Ba2AlSiP (P21/m), (010) surface, 17.3 Å film by r²SCAN+D3(BJ) => surface energy 0.86 J/m2
CaV2O5 (Pmmn), Se replacing vanadium, site fraction 1/8 by r2SCAN meta-GGA => calculated widest gap near the Fermi level 0.862 eV, calculated gap between filled and empty levels 0.755 eV
Ba3P2O8 (R-3m), Si substituting for P, 1 in 8 by DFT-LDA => net spin moment of the cell 1 μB, largest spin moment on one atom 0.240 μB
Rb2ReBr6 (Fm-3m) by LDA (VWN) (remark: not the ground state) => largest spin moment on one atom 1.869 μB
R-phase BiFeO3, P replacing Fe, site fraction 1/6 by DFT (PBEsol) (remark: doubtful: the moment doesn't fit the electron count, so bands are partly filled on this k-mesh) => net spin moment of the cell 3.604 μB, largest spin moment on one atom 3.524 μB
SrAg3Ga2 (C2/m), (110) face, 8.2 Å thick layer by r2SCAN meta-GGA => mean distance to the nearest neighbour 2.693 Å, distance between the film's outermost nuclei 7.715 Å, shortest distance between two atoms 2.490 Å
Sr2CrNbO6 (C2/m) by N12 (remark: not the ground state) => largest spin moment on one atom 2.616 μB
AsO2, Se replacing O (site 1 of 3) in a sheet, site fraction 1/16 by optPBE-vdW (remark: doubtful) => electron affinity 4.50 eV
NbSe2 (P63/mmc), Li replacing Nb (site 1 of 2), site fraction 1/12 by GFN1-xTB (tight binding) => density of states within about 0.4 eV of the Fermi level 1.010 states/eV per atom
Fe2Ge, (10-10) film, about 11 Å thick, with Co for the outermost Fe by r2SCAN meta-GGA => net magnetic moment 1.49 μB/atom
MgPt6Bi (P4/mmm), neutral missing Pt atom (next to 4 Mg and 8 Pt), relative to the pure elements, supercell of 32 atoms by PET-OMAD-S (machine-learned potential) => formation energy 2.04 eV
WMo3Cu2Al10 (Cmmm), neutral Al on the Mo site (next to 12 Al), 32-atom host supercell by r2SCAN meta-GGA => mean outward shift of the defect site's first shell of neighbours 0.032 Å, largest shift of a host atom 0.094 Å